| Crystal | System | Theory | Remark | Mean phonon-defect scattering rate (1.5 THz) [ns⁻¹] | Mean phonon-defect scattering rate (2 THz) [ns⁻¹] | Mean phonon-defect scattering rate (3 THz) [ns⁻¹] | Mean phonon-defect scattering rate (4 THz) [ns⁻¹] | Mean phonon-defect scattering rate (6 THz) [ns⁻¹] | Mean phonon-defect scattering rate (8 THz) [ns⁻¹] |
|---|---|---|---|---|---|---|---|---|---|
| cassiterite (tin dioxide) | Si substituting for Sn, uncharged defects, concentration 1×10^20 cm^-3 | PBEsol (partly with r²SCAN force constants) + T-matrix and Boltzmann transport | the same calculation in r2SCAN missed its lab check | 1.1 | 3.6 | 25 | 49 | 79 | 140 |